Q: What does MS1 give for Ti5WRu4 (space group P4/mmm) (on the lattice of V5WRu4)?
A: The average DOS within approximately ±0.2 eV of the Fermi level is 0.435 states/eV per atom.

Task: estimate the r2SCAN meta-GGA result for ZrK2F6 (space group P-62m).
Answer: elastic stiffness c33 139.7 GPa, elastic stiffness c44 21.57 GPa, Poisson's ratio (Hill) 0.294, polycrystalline longitudinal sound velocity 5.045 km s⁻¹, vt (polycrystal) 2.726 km s⁻¹ and elastic-constant Debye temperature TD 377.7 K

Task: estimate the MACE-MPA-0+D3(BJ) (machine-learned potential) result for LaBaPSe (space group R3m).
Answer: elastic stiffness c44 40.87 GPa, Poisson's ratio (Hill) 0.259, polycrystalline longitudinal sound velocity 4.412 km s⁻¹, vt (polycrystal) 2.517 km s⁻¹ and elastic-constant Debye temperature TD 264.4 K

Q: What does r2SCAN meta-GGA give for NiBaF6 (space group R-3m) ((0001) in-plane biaxial strain of +3%)?
A: The V/N is 14.1 Å³ per atom.

Q: What does r2SCAN meta-GGA give for K3Ag3As2 (space group R-3m)?
A: The heat of formation is -0.45 eV atom⁻¹.

Q: What does r2SCAN meta-GGA give for Y2CaO4 (space group Fd-3m)?
A: The theoretical bandgap is 4.81 eV.

Task: estimate the SCAN result for Li2BaCrO4 (space group I-42m).
Answer: total magnetic moment per atom 0.25 μB/atom

Task: estimate the r2SCAN+D3(BJ)-ATM result for Cu3Al2GaSe6 (space group C2).
Answer: me* 0.23 m0

Q: What does HSE06+D3 give for C8H6Te2 (space group P21/c) (remark: doubtful: the result may have an error that comes from the set-up or the analysis)?
A: The me* is 2.10 m0.

Q: What does Stillinger-Weber (force field) give for Hg2Cd5S7 (space group I-4m2)?
A: The polycrystalline shear modulus in the Voigt-Reuss-Hill approximation is 35.97 GPa, the Young's modulus (Voigt–Reuss–Hill average) is 90.67 GPa, the elastic stiffness c11 is 114.1 GPa, the elastic stiffness c12 is 30.94 GPa, the elastic stiffness c13 is 43.63 GPa and the elastic stiffness c33 is 103.3 GPa.

Task: estimate the r2SCAN meta-GGA result for MnPd8 (space group I4/mmm).
Answer: V/N 14.9 Å³ per atom

In experiments on unstrained VB (Cmcm), the band gap is 0 eV (metallic, no gap).
Q: What does HSE06 hybrid DFT give for CrB-type VB (space group Cmcm) (-2.25% uniaxial strain along [100])?
A: The theoretical bandgap is 0.00 eV.

Q: What does PET-OMAD-S (machine-learned potential) give for V2HfSiC4 (space group P3m1)?
A: The bulk modulus B is 180 GPa.

Q: What does WC give for Ag2AsOF5 (space group Imm2) (remark: doubtful: it includes the strain energy of another functional's geometry)?
A: The heat of formation is -1.37 eV atom⁻¹.

Task: estimate the r2SCAN meta-GGA result for C10H6S2 (space group P-1) (P = 1 GPa).
Answer: theoretical bandgap 2.44 eV

Q: What does r2SCAN meta-GGA give for Hg3Cd5Se6Te2 (space group R3m)?
A: The V/N is 30.6 Å³ per atom.

Task: estimate the HSE06 hybrid DFT result for Ga4InPSb4 (space group I-4).
Answer: theoretical bandgap 0.86 eV

Q: What does HSE06 hybrid DFT give for Ba6Mn2N6O (space group R-3)?
A: The average DOS within approximately ±0.4 eV of the Fermi level is 0.201 states/eV per atom, the spin polarisation near the Fermi level is 98.87 % and the maximum spin magnetic moment on a single atom is 0.807 Bohr magnetons.

Task: estimate the r2SCAN+rVV10 result for KTlGe2H6 (space group Pm) (remark: doubtful).
Answer: me* 0.41 m0

Task: estimate the DFT-LDA result for L21 GaCo2Fe (P = 3 GPa).
Answer: average DOS within approximately ±0.2 eV of the Fermi level 0.504 states/eV per atom, Fermi velocity averaged over the Fermi surface 3.806 10⁵ m/s, spin polarisation near the Fermi level -11.95 % and maximum spin magnetic moment on a single atom 2.578 Bohr magnetons

Q: What does GFN1-xTB (tight binding) give for Cu7Pb (space group Fm-3m)?
A: The polycrystalline shear modulus in the Voigt-Reuss-Hill approximation is 21.93 GPa, the Young's modulus (Voigt–Reuss–Hill average) is 59.79 GPa, the elastic stiffness c11 is 90.35 GPa, the elastic stiffness c12 is 64.17 GPa, the elastic stiffness c44 is 30.98 GPa and the Poisson's ratio (Hill) is 0.363.

Q: What does DFT (PBEsol) give for TiMn2ZnO6 (space group R3) ((0001) in-plane biaxial strain of -0.75%) (remark: doubtful)?
A: The me* is 1.48 m0.

Task: estimate the SevenNet-l3i5 (machine-learned potential) result for HoKRb2F6 (space group I4/m).
Answer: heat of formation -3.39 eV atom⁻¹

Task: estimate the mBJ result for Cd2SrK2Te4 (space group C2/m).
Answer: me* 0.50 m0